First-principles data

Crystal; Space group; System; Method; Remark; Result
m-hafnia; -; Nb incorporated on the Hf sublattice adjacent to N in an interstitial position, charge -1, spin 1/2, about C1 symmetry, nucleus: N with 1 O at 1.43 Å, 1 Nb at 2.10 Å and 2 Hf at 2.12 to 2.18 Å, part of the defect, 2.1 Å from the atom with the most spin; DFT-HSE06; this charge is never the stable one; "principal component of A(¹⁴N) with the smallest absolute value -0.66 MHz; ¹⁴N principal hyperfine coupling constant (middle by magnitude) -3.30 MHz; ¹⁴N hyperfine A-tensor eigenvalue with the largest absolute value -5.68 MHz; core-polarization correction to the ¹⁴N Fermi-contact hyperfine coupling 0.04 MHz"
amorphous Y2Si2O7; -; one Ar atom; r2SCAN on r2SCAN+rVV10 geometries; "not checked against measurements; a learned potential made the glass; in some cells one of the path's saddles is unconfirmed, so the barrier may be too low, or a lower path may be missing"; "median of E_TS − E_gas for permeation over 5 cells (TS: highest point of the easiest path through the glass, gas: free-gas reference state) 4.06 eV; diffusion energy barrier ΔE_diff (top of the easiest pathway through the glass, with the lowest-energy site as zero), median value for 5 cells 3.15 eV"
gaseous Hf(GeH3)(NMe2)3⁺; -; doublet, cation of: tris(dimethylamido)(germyl)hafnium; ωB97X-D3(BJ); -; "Hirshfeld charge q(Hf) 0.73 e; Hirshfeld charge on the germyl ligand 0.15 e; charge per NMe2 ligand (Hirshfeld) 0.04 e; Hirshfeld N_α − N_β for the Hf atom 0.21; Hirshfeld spin population on the germyl ligand 0.40; spin population per NMe2 group (Hirshfeld) 0.12"
magnesium oxide; -; Hf incorporated on the Mg sublattice, charge 0, spin 1, about C2h symmetry, nucleus: Mg with 6 O at 2.07 to 2.11 Å, 3.05 Å from the atom with the most spin, mean of 2 alike; DFT-HSE06; the sign means little, as η is near 1; "²⁵Mg NQCC -2.36 MHz; electric field gradient asymmetry parameter 0.99"
otherwise H-covered Si(110); -; reaction Br* + H* → HBr(g) (recombinative desorption) at two top atoms that face each other across a trough (Ge-Br and Ge-H), 1.25 nm² cell; r2SCAN+rVV10; not checked against measurements; reaction energy with products at infinite separation 2.57 eV
amorphous In-Ga-Zn-O (In:Ga:Zn = 1:2:1); -; "Ga atom (bonded to 4 O; 3.40 Å from the defect) (the higher in coupling of 2 such) at an O vacancy (charge +2; the missing O was bonded to 1 In, 1 Ga and 1 Zn; nearest metals Ga at 1.9 Å, Zn at 2.1 Å, In at 3.0 Å, In at 3.1 Å and In at 3.4 Å)"; HSE06 on r2SCAN geometries; "such values missed their lab check; a learned potential made the glass; the structure isn't a minimum in HSE06; includes a lasting rearrangement of the glass"; ⁷¹Ga quadrupolar coupling constant C_Q 21.2 MHz
freestanding (010)-oriented brookite (Pbca) TiO₂ film 6 cation layers thick; -; planes indexed using lattice constants 9.2, 5.4, 5.1 Å, after adsorption of 5 H₂O on each face of the 47 Å² cell; one-shot HSE06 on r2SCAN+rVV10 orbitals and geometries; "not checked against measurements; some molecules are loosely bound and turn easily; sensitive to the arrangement of H"; IE shift vs. bare film (from bulk E_v, avg. of both faces) -0.33 eV
amorphous gallium zinc oxide (Ga:Zn = 2:1 in atomic ratio) with interstitial oxygen; -; -; DFT-r2SCAN; "a learned potential made the glass; not checked against measurements, and a related check on crystals missed"; "SD of the (0/-2) CTL over sites 0.19 eV; standard deviation of ε(0/-2) − E_VBM across sites 0.30 eV"
ordered Hf₀.₅Zr₀.₅O₂; Pc, No. 7; Co incorporated on the Hf sublattice, polar orthorhombic phase, Hf and Zr in alternate (001) planes, charge -3, spin 1, about C1 symmetry, nucleus: O with 2 Zr at 1.97 to 2.04 Å, 1 Co at 2.02 Å and 1 Hf at 2.88 Å, 2.02 Å from the atom with the most spin; PBEsol on HSE06 geometries; the sign means little, as η is near 1; e²qQ/h for ¹⁷O -2.05 MHz
HfN; Fm-3m; Ge on Hf's site, rich limits set by the pure elements or spontaneous vacancies, ignoring other compounds; DFT-r2SCAN; not checked against measurements; "heat of solution of bulk germanium at the Hf-rich limit 5.10 eV; heat of solution of bulk germanium at the N-rich limit 4.21 eV"
amorphous indium zinc oxide with an atomic In:Zn ratio of 2:1; -; O atom (bonded to 2 In and 2 Zn at 2.04 to 2.31 Å), quenched structure 7, no defects; r2SCAN with semicore states; "such values missed their lab check; a learned potential made the glass"; ¹⁷O C_Q -2.95 MHz
cubic yttria; Ia3̄, No. 206; Cl incorporated on the O sublattice, net spin moment: 1 μB for charge 0, 2 μB for charge -1; HISS; "from an extrapolated curve; such values missed their lab check"; "Franck–Condon shift d_FC in charge state -1, from the geometry of charge state 0 1.29 eV; Huang–Rhys factor S for relaxation in charge state -1 from the geometry of charge state 0 33"
Si2N2O; Cmc21; F on O's site next to P on Si's site, in its lowest form at each charge; DFT-HSE06; not checked against measurements; "lowest eigenvalue of the elastic dipole tensor in charge state 0 (positive for lattice expansion) 3.6 eV; second-largest principal component of the elastic dipole tensor for charge state 0 (positive if the defect expands the lattice) 6.8 eV; P_1 in the 0 charge state (elastic dipole principal values ordered P_1 ≥ P_2 ≥ P_3, positive for dilatation of the crystal) 10.9 eV"
NH₂/NH-terminated β-Si₃N₄(0001) (6.0 and 6.0 nm⁻², respectively); -; "reaction N-AlEt2* + N2H4 → N-AlEt(NHNH2)* + C2H6 (co-reactant's ligand exchange; following N-H* + AlEt3 → N-AlEt2* + C2H6; the grafted Al is bonded to one N and two NH2 of the surface), 1.50 nm² surface cell"; HSE06-D3(BJ)//r2SCAN+rVV10; not checked against measurements; "adsorption energy prior to reaction (negative values indicate binding) -0.51 eV; reaction energy with reactants and products at infinite separation -0.87 eV; ΔE_rxn (separated reactants → separated products, best site found) -1.41 eV; energy of reaction with all products still adsorbed, relative to the isolated reactants -1.12 eV; energy required to desorb the gaseous product 0.25 eV"
step NH₃* + O* → NH₂* + OH* on the C54 TiSi₂(131) surface terminated by Si/Ti (setting a < b < c); -; -; r2SCAN+rVV10//rev-vdW-DF2; the same calculation in rev-vdW-DF2 missed its lab check; activation barrier with respect to the separately adsorbed reactants 1.37 eV
OH-decorated Ge dangling bond with three Ge back-bonds near the GeO₂/Ge(001) interface; -; z = 1.5 Å into Ge, with z = 0 at interface 2; DFT-r2SCAN; "one site in one model; the site was built around H, so may be tight; a lower structure may be missing; not checked against measurements"; "OH binding energy (positive = bound) vs. the free radical, charge state 0 before and after 3.74 eV; binding energy of OH (positive for bound) referenced to the free OH radical, E_F at the valence-band maximum of Ge 3.58 eV; E_b relative to an isolated OH radical (positive if bound), E_F at midgap of Ge 3.45 eV; E_bind (gas-phase OH radical reference, >0 = bound), E_F = E_CBM of Ge 3.31 eV"
the aqueous cleavage of the Si-Ge bond of Si(GeH3)(SiH3)(OH)-GeH3 (a cluster model of SiGe) by water; -; 3 further explicit waters, in pure water, direct path with no adduct; ωB97M-V/SMD//B3LYP-D4; "this method missed its lab check; ωB97M-V's barriers for Ge and SiGe are far above those from measured etch rates"; "gas-phase electronic contribution to the activation free energy at 25 °C 86.8 kJ mol⁻¹; solvation contribution to the Gibbs free energy of activation (implicit solvent, 25 °C) -43.1 kJ mol⁻¹; vibrational zero-point term in the activation Gibbs energy at T = 25 °C -1.6 kJ mol⁻¹; thermal enthalpy term in the activation free energy at 25 °C -2.7 kJ mol⁻¹; entropy correction (-TΔS) to the Gibbs activation energy at 25 °C 50.5 kJ mol⁻¹"
amorphous indium zinc oxide with an atomic In:Zn ratio of 5:1; -; O atom (bonded to 3 In and 1 Zn at 2.12 to 2.35 Å), quenched structure 4, no defects; r2SCAN with semicore states; "such values missed their lab check; a learned potential made the glass"; ¹⁷O C_Q -3.31 MHz
reaction Ir(MeCp)(cod)* → Ir(cyclo[CH2CH2CHCHCH2CHCHCH])(MeCp)* + H* on Ir(100); -; cod: 1,5-cyclooctadiene; rev-vdW-DF2; -; "carbon-hydrogen distance in the activated complex (bond being broken) 1.46 Å; ν_imag of the transition state (magnitude, slab frozen) 786 cm⁻¹; Bader charge on the adsorbate in the transition state (net) 0.31 e; ZPE correction to E_a,fwd -0.14 eV"
reactant complex of the gas-phase oxidative addition TaHCp2 + Si2H6 → TaH(SiH3)2Cp2; -; triplet spin state; PBE0-D3(BJ)//ωB97X-D3(BJ); "not checked against measurements; strong spin-orbit coupling is left out"; relative enthalpy ΔH at 298 K (isolated reactants taken as zero) -14.9 kJ mol⁻¹
reaction [Co(C₃H₄N₂)₂(H₂O)₄]²⁺ + C₃H₄N₂ ⇌ [Co(C₃H₄N₂)₃(H₂O)₃]²⁺ + H₂O in aqueous solution; -; ligand, in any protonation state: imidazole; ωB97M-V/C-PCM//B3LYP-D4 with no outer waters; the same calculation in ωB97M-V/SMD missed its lab check; binding constant expressed as log10 K at 25 °C 3.1
amorphous In-Ga-Zn-O (In:Ga:Zn = 1:3:2); -; "O atom (bonded to 2 Ga and 1 Zn; 3.46 Å from the defect) at interstitial H (charge +1; as a hydroxyl; nearest metals Zn at 2.5 Å, Zn at 2.5 Å, In at 2.6 Å, In at 2.7 Å and In at 2.8 Å)"; DFT-r2SCAN; "such values missed their lab check; a learned potential made the glass"; "¹⁷O C_Q 6.15 MHz; quadrupolar asymmetry parameter η_Q 0.44"
zirconium nitride; Fm3̄m, No. 225; uniaxial deformation normal to the (111) planes, Poisson effect suppressed; DFT-r2SCAN; past the first instability in r2SCAN; "lowest phonon frequency at 18% tensile strain (small-supercell wavevectors, translational modes excluded, negative if imaginary) -2.05 THz; lowest phonon frequency at 21% tensile strain (small-supercell wavevectors, translational modes excluded, negative if imaginary) -5.35 THz; lowest phonon frequency at 24% tensile strain (small-supercell wavevectors, translational modes excluded, negative if imaginary) -7.35 THz; lowest phonon frequency at 39% tensile strain (small-supercell wavevectors, translational modes excluded, negative if imaginary) -12.27 THz"
O vacancy with added NH near the interface of Al2O3 on GaN(0001); -; Al₂O₃/GaN interface #1 (Ga-polar, (0001)), 0.8 Å on the amorphous Al₂O₃ side; DFT-HSE06; "one site in one model; this method missed its lab check"; isotropic 14N hyperfine splitting constant of the atom bearing the most spin density, in the +1 charge state 26.1 MHz